DFT results

* Ca2Pt3Al9 (space group Cmcm, no. 63): phonons alone in r2SCAN, at 300 K mean free path of conduction electrons at 300 K with the r2SCAN meta-GGA 20.3 nm
* Cu4Zn3Ga2 (space group R-3m, no. 166): phonons alone in r2SCAN, at 300 K mean free path of conduction electrons at 300 K with the r2SCAN meta-GGA 13.8 nm
* La5AlTe4 (space group I4/m, no. 87): phonons alone in r2SCAN, at 300 K mean free path of conduction electrons at 300 K with the r2SCAN meta-GGA 7.7 nm
* ScTi2N3 (space group Immm, no. 71): phonons alone in r2SCAN, at 300 K mean free path of conduction electrons at 300 K with the r2SCAN meta-GGA 4.9 nm
* TiNb2C2 (space group C2/c, no. 15): phonons alone in r2SCAN, at 300 K mean free path of conduction electrons at 300 K with the r2SCAN meta-GGA 2.8 nm
* Zr6C5 (space group C2/m, no. 12): phonons alone in r2SCAN, at 300 K mean free path of conduction electrons at 300 K with the r2SCAN meta-GGA 11.2 nm
* Hf2CS MAX phase (space group P63/mmc): phonons alone in r2SCAN, at 300 K mean free path of conduction electrons at 300 K with the r2SCAN meta-GGA 22.1 nm
* NdIr2Si2 (space group P4/nmm, no. 129): phonons alone in r2SCAN, at 300 K mean free path of conduction electrons at 300 K with the r2SCAN meta-GGA 3.9 nm